When HfSnO4 (P-42_1m) is calculated with LAK, the harmonic average of the effective mass of holes over crystal directions is 1.746 m0.

We ran PBE+D3(BJ) on PbGeSiN4 (Pm) (remark: doubtful) and found that its harmonic average of the effective mass of holes over crystal directions is 1.527 m0.

When high quartz (SiO2) (uniaxial [1-100] strain of +3%) is calculated with r²SCAN (remark: doubtful), the harmonic average of the effective mass of holes over crystal directions is 2.528 m0 and the strain energy Es is 5.206 meV/atom.

When Bi3SbS6 (R3m) is calculated with r²SCAN, the harmonic average of the effective mass of holes over crystal directions is 0.349 m0.

When paraelectric LiNbO3 (R-3c) (+3% uniaxial strain along [1-100]) is calculated with SCAN, the harmonic average of the effective mass of holes over crystal directions is 0.800 m0, the strain energy Es is 6.392 meV/atom and the stress along the uniaxial loading direction (positive for tension) is 6.849 GPa.

When a sheet of BiSnSbTe4 (in-plane uniaxial ε = +3%, ⊥ shortest lattice translation) is calculated with DFT-LDA, the harmonic average of the effective mass of holes over crystal directions is 0.377 m0.

We ran GGA-PBEsol on cubic perovskite TaKO3 (uniaxial [111] strain of -1.5%) (remark: doubtful) and found that its harmonic average of the effective mass of holes over crystal directions is 1.490 m0.

When SnSe (Cmcm) (-0.5% uniaxial strain along [100]) is calculated with optB88-vdW, the harmonic average of the effective mass of holes over crystal directions is 0.123 m0. In experiments on unstrained SnSe (orthorhombic, distorted NaCl, Pnma), the hole mass is 0.15 m_e.

We ran DFT-LDA on TiO2-B (-3% biaxial strain parallel to (001)) (remark: doubtful) and found that its harmonic average of the effective mass of holes over crystal directions is 4.269 m0. In experiments on unstrained TiO2 (anatase, I41/amd), the hole mass is 0.8 m_e (298 K).

We ran DFT-LDA on orthorhombic MgSiN2 (+2% biaxial strain parallel to (010)) and found that its harmonic average of the effective mass of holes over crystal directions is 1.367 m0, its strain energy Es is 7.846 meV/atom and its mean biaxial stress (tension positive) is 6.018 GPa.

When AlBiO3 (R3m) is calculated with GGA-PBEsol, the harmonic average of the effective mass of holes over crystal directions is 1.387 m0.

When HgPbSe2 (R3m) is calculated with GLLB-SC, the harmonic average of the effective mass of holes over crystal directions is 0.812 m0.

We ran GGA-PBEsol on ordered Ge0.25Si0.75O2 (Pmmm) (pressurized to 15 GPa) and found that its harmonic average of the effective mass of holes over crystal directions is 1.181 m0.

When ordered Sc0.5Ga0.5N (P-4m2) (under uniaxial strain of +4.5% in the [100] direction, other dimensions fixed) is calculated with GLLB-SC, the harmonic average of the effective mass of holes over crystal directions is 1.262 m0.

When YScTa2O8 (C2) (+2.25% shear strain between [100] and [010]) is calculated with GGA-PBE (remark: doubtful), the harmonic average of the effective mass of holes over crystal directions is 2.132 m0.

We ran GGA-PBE on WHfAg2S6 (R3) (remark: doubtful: the gap is so narrow that the bands may be inverted) and found that its harmonic average of the effective mass of holes over crystal directions is 0.762 m0.